Simulation summary

With HSE06 + transition-state theory with a kT/h prefactor, we obtain for O vacancy in the vicinity of the a-SiO2/a-HfO2 interface (model no. 2) (0.6 Å into the amorphous SiO2 from interface 1, total charge 0, reaction: the O vacancy + H2 → 2 H on its cations) (remark: one path at one site in one model; the bonds that change differ from those named; not checked against measurements) an order of magnitude, log10(k/s⁻¹), of the forward rate with zero-point vibrational energy correction at 125 °C of -15.3, an order of magnitude, log10(k/s⁻¹), of the forward rate with zero-point vibrational energy correction at 400 °C of -3.5, a decadic logarithm of the ZPVE-corrected rate constant of the reverse reaction in s⁻¹ at 125 °C of -18.5 and a decadic logarithm of the ZPVE-corrected rate constant of the reverse reaction in s⁻¹ at 400 °C of -5.5. Calculations on a Ga DB backed by three N atoms near the GaN(0001)/HfO2 interface (0.7 Å into the GaN from interface 1, the Ga face, (0001), of GaN against HfO2, total charge 0, reaction: Ga-H → bare Ga + H on a nearby anion) with RPBE + transition-state theory with a kT/h prefactor (remark: one path at one site in one model; not checked against measurements) yield an order of magnitude, log10(k/s⁻¹), of the forward rate with zero-point vibrational energy correction at 125 °C of -8.2 and an order of magnitude, log10(k/s⁻¹), of the forward rate with zero-point vibrational energy correction at 400 °C of 0.7. With HSE06 + transition-state theory with a kT/h prefactor, we obtain for oxygen vacancy near the a-Hf0.5Zr0.5O2/a-SiO2 interface (5.4 Å into the amorphous SiO2 from interface 1, total charge 0, reaction: Si-Si + H2 → Si-H + H-Si) (remark: one path at one site in one model; not checked against measurements) an order of magnitude, log10(k/s⁻¹), of the forward rate with zero-point vibrational energy correction at 125 °C of -31.0 and an order of magnitude, log10(k/s⁻¹), of the forward rate with zero-point vibrational energy correction at 400 °C of -12.9. Calculations on oxygen vacancy near the a-La2O3/a-SiO2 interface (5.9 Å into the amorphous SiO2 from interface 1, total charge +1, reaction: Si-H-Si → Si-Si + H on a nearby anion) with HSE06 + transition-state theory with a kT/h prefactor (remark: one path at one site in one model; not checked against measurements) yield an order of magnitude, log10(k/s⁻¹), of the forward rate with zero-point vibrational energy correction at 125 °C of -15.8 and an order of magnitude, log10(k/s⁻¹), of the forward rate with zero-point vibrational energy correction at 400 °C of -3.8. Calculations on an O vacancy near the interface of amorphous Al2O3 on single-layer MoS2 (3.7 Å into the amorphous Al2O3 from interface 1, total charge +1, reaction: H in the O vacancy → the vacancy + H on a nearby anion) with HISS + transition-state theory with a kT/h prefactor (remark: one path at one site in one model; not checked against measurements) yield an order of magnitude, log10(k/s⁻¹), of the forward rate with zero-point vibrational energy correction at 125 °C of -29.5, an order of magnitude, log10(k/s⁻¹), of the forward rate with zero-point vibrational energy correction at 400 °C of -12.0, a decadic logarithm of the ZPVE-corrected rate constant of the reverse reaction in s⁻¹ at 125 °C of 10.3 and a decadic logarithm of the ZPVE-corrected rate constant of the reverse reaction in s⁻¹ at 400 °C of 11.6. Calculations on a single oxygen vacancy near the interface between (100)-oriented orthorhombic Hf0.5Zr0.5O2 and the amorphous Al2O3 beneath it (0.1 Å into the orthorhombic Hf0.5Zr0.5O2 from interface 2, total charge +1, reaction: H in the O vacancy → the vacancy + H on a nearby anion) with HSE06 + transition-state theory with a kT/h prefactor (remark: one path at one site in one model; the reactants have a lower arrangement; not checked against measurements) yield an order of magnitude, log10(k/s⁻¹), of the forward rate with zero-point vibrational energy correction at 125 °C of -25.2 and an order of magnitude, log10(k/s⁻¹), of the forward rate with zero-point vibrational energy correction at 400 °C of -9.4. With r2SCAN + transition-state theory with a kT/h prefactor, we obtain for a Si dangling bond (backed by three Si) near the interface of HfSiO4 on Si(001) (0.6 Å into the Si from interface 1, the upper (001) face of Si against HfSiO4, total charge 0, reaction: Si-H + H′2 → Si-H′ + HH′) (remark: one path at one site in one model; the same calculation in HSE06 missed its lab check) an order of magnitude, log10(k/s⁻¹), of the forward rate with zero-point vibrational energy correction at 125 °C of -8.0, an order of magnitude, log10(k/s⁻¹), of the forward rate with zero-point vibrational energy correction at 400 °C of 0.8, a decadic logarithm of the ZPVE-corrected rate constant of the reverse reaction in s⁻¹ at 125 °C of -8.0 and a decadic logarithm of the ZPVE-corrected rate constant of the reverse reaction in s⁻¹ at 400 °C of 0.8. Calculations on a Si dangling bond (backed by two Si and one Ge, a centre of the Pb family) near the interface of SiO2 on Si0.5Ge0.5(001) strained to Si (0.9 Å into the Si0.5Ge0.5 from interface 1, total charge 0, reaction: Si-H → bare Si + H in a nearby bond) with HISS + transition-state theory with a kT/h prefactor (remark: one path at one site in one model; more than one step, with one saddle converged; the same calculation in HSE06 missed its lab check) yield an order of magnitude, log10(k/s⁻¹), of the forward rate with zero-point vibrational energy correction at 125 °C of -22.4 and an order of magnitude, log10(k/s⁻¹), of the forward rate with zero-point vibrational energy correction at 400 °C of -7.7. With r2SCAN+rVV10 + transition-state theory with a kT/h prefactor, we obtain for an O vacancy near the interface of amorphous Al2O3 on monolayer WSe2 (1.7 Å into the amorphous Al2O3 from interface 1, total charge +2, reaction: H in the O vacancy + H on a nearby anion → the vacancy + H2) (remark: one path at one site in one model; may include a change elsewhere in the stack; a higher saddle may be missing; an end point may not be fully relaxed; more than one step, with one saddle converged; the reactants have a lower arrangement; not checked against measurements) an order of magnitude, log10(k/s⁻¹), of the forward rate with zero-point vibrational energy correction at 125 °C of -2.0 and an order of magnitude, log10(k/s⁻¹), of the forward rate with zero-point vibrational energy correction at 400 °C of 4.3. Calculations on a threefold-coordinated Si atom with one dangling bond and three C neighbours, near the interface between SiO2 and 4H-SiC(1-100) (0.2 Å into the 4H-SiC from interface 1, total charge 0, reaction: Si• + HF → Si-F + H) with LC-ωPBE + transition-state theory with a kT/h prefactor (remark: one path at one site in one model; the released atom ends up bonded, not free; a higher saddle may be missing; not checked against measurements) yield an order of magnitude, log10(k/s⁻¹), of the forward rate with zero-point vibrational energy correction at 125 °C of -0.6 and an order of magnitude, log10(k/s⁻¹), of the forward rate with zero-point vibrational energy correction at 400 °C of 5.2. Calculations on a Si dangling bond (backed by three Si, a model of the Pb1 centre) near the interface of Si(001)/SiO2 interface, model 2 (1.1 Å into the Si from interface 2, total charge 0, reaction: Si• + H2O → Si-OH + H) with RPBE + transition-state theory with a kT/h prefactor (remark: one path at one site in one model; the released atom ends up bonded, not free; not checked against measurements) yield an order of magnitude, log10(k/s⁻¹), of the forward rate with zero-point vibrational energy correction at 125 °C of 7.0, an order of magnitude, log10(k/s⁻¹), of the forward rate with zero-point vibrational energy correction at 400 °C of 9.7, a decadic logarithm of the ZPVE-corrected rate constant of the reverse reaction in s⁻¹ at 125 °C of 6.7 and a decadic logarithm of the ZPVE-corrected rate constant of the reverse reaction in s⁻¹ at 400 °C of 9.5. With HSE06 + transition-state theory with a kT/h prefactor, we obtain for a Ga dangling bond (backed by two As and one O) near the interface of Al2O3 on cation-terminated In0.5Ga0.5As(001) (0.5 Å into the In0.5Ga0.5As from interface 1, the upper cation-terminated (001) face of In0.5Ga0.5As against Al2O3, total charge 0, reaction: Ga-H + H′2 → Ga-H′ + HH′) (remark: one path at one site in one model; not checked against measurements) an order of magnitude, log10(k/s⁻¹), of the forward rate with zero-point vibrational energy correction at 125 °C of -3.8, an order of magnitude, log10(k/s⁻¹), of the forward rate with zero-point vibrational energy correction at 400 °C of 3.3, a decadic logarithm of the ZPVE-corrected rate constant of the reverse reaction in s⁻¹ at 125 °C of -2.9 and a decadic logarithm of the ZPVE-corrected rate constant of the reverse reaction in s⁻¹ at 400 °C of 3.8.